Calculated properties

Task: estimate the r2SCAN+rVV10 result for the band of the rock of CH3 bonded to N (the 2nd highest in wavenumber of 4 such; one mode per cell) at the reacting site after the step O-H* + SiMe2(NMe2)2 → O-SiMe(NMe2)2* + CH4 on a-SiO2 (4.1 OH/nm²) (1.5 nm² cell) (remark: such values missed their lab check in r2SCAN+rVV10; one small patch, and a learned potential made the glass; the product may have lower forms).
Answer: harmonic wavenumber 1267 cm-1